formula	system	functional	remark	relative TS energy ΔE<sub>TS</sub> (w.r.t. the gas-phase reactant and guest-free glass) [eV]	barrier height from the molecule's lowest-energy configuration adjacent to the bond [eV]
low-density amorphous SiO<sub>2</sub> network	reaction Si-O + H2O → Si-OH + H-O of one molecule with one Si-O bond, a single typical 1.63 Å bond between the attacked Si (bound to 4 O) and the leaving O (bound to 2 Si, bond angle 136°)	rev-vdW-DF2 on r²SCAN+rVV10 geometries	barely checked against measurements; the glass is a bond-switching model; probably about 0.2 eV too low, to judge by coupled cluster on molecules	1.32	1.34